Q: What does r2SCAN meta-GGA give for GaCu6O8 (111) (Fm-3m) (top layer O, then 3 Cu)?
A: The workfunction is 4.62 eV.

Q: What does r2SCAN with HSE06 band edges give for Li on Sr's site in Sr3ZnPtO6 (R-3c) (in the growth that favours it most) (remark: further charges may be stable)?
A: The defect formation energy at the valence band maximum (q = 0) is 1.69 eV and the defect formation energy at the valence band maximum (q = -1) is 2.47 eV.

Q: What does DD-RSH-CAM give for H_i in ordered Hf0.75Zr0.25S2 (R-3m) (remark: further charges may be stable)?
A: The (+1/-1) CTL above the VBM is 1.91 eV and the (+1/-1) CTL below the CBM is 0.03 eV.

Task: estimate the r2SCAN meta-GGA result for sulvanite-type VCu3Se4 (110) (top layer half a plane of Cu2Se2, then CuVSe2, from the bulk band edges).
Answer: E_vac − E_VBM 4.61 eV